According to RS-DDH, a magnesium dopant on an aluminum site (site 1 of 3) in Al7NAs6 [R3] (on 1 of 21 sublattice sites) (remark: doubtful) has a total magnetization of the cell of 1 Bohr magnetons.

At the MS0 level, a tellurium dopant on an iodine site in NaH4O2I [P-1] (on 1 of 6 sublattice sites) shows a total magnetization of the cell of 1 Bohr magnetons and a largest atomic spin magnetic moment of 0.432 Bohr magnetons.

According to GAM, a nickel dopant on a tin site in ordered chalcopyrite zinc tin phosphide (on 1 of 10 sublattice sites) has a total magnetization of the cell of 2 Bohr magnetons and a largest atomic spin magnetic moment of 0.859 Bohr magnetons.

At the DFT (r2SCAN) level, a neutral fluorine vacancy defect (site 3 of 6) in V2NiF12 [P-1] (periodic cell with 45 atoms) shows a total magnetization of the cell of 7 Bohr magnetons and a largest atomic spin magnetic moment of 1.747 Bohr magnetons.

At the LDA+U level, a gold dopant on a manganese site in tetragonal potassium manganese fluoride [I4/mcm] (on 1 of 8 sublattice sites) shows a total magnetization of the cell of 4 Bohr magnetons and a largest atomic spin magnetic moment of 4.177 Bohr magnetons.

According to PBEsol+SOC, a neutral actinium vacancy defect in Ac2MgO4 [I4/mmm] (periodic cell with 35 atoms) (remark: doubtful: the moment doesn't fit the electron count, so bands are partly filled on this k-mesh) has a total magnetization of the cell of 1.939 Bohr magnetons, a largest atomic spin magnetic moment of 0.191 Bohr magnetons and a maximum absolute site-resolved orbital moment m_orb of 0.010 Bohr magnetons.

According to DFT-PBEsol, a phosphorus dopant on a sulfur site (site 1 of 8) in Zn2CdBeS4 [Cm] (on 1 of 16 sublattice sites) (remark: doubtful) has a total magnetization of the cell of 0.109 Bohr magnetons and a largest atomic spin magnetic moment of 0.032 Bohr magnetons.

At the r2SCAN+rVV10 level, a neutral manganese self-interstitial in MnLiCsTe2 [I-4m2] (periodic cell with 45 atoms) (remark: not the ground state) shows a total magnetization of the cell of 48 Bohr magnetons and a largest atomic spin magnetic moment of 4.545 Bohr magnetons.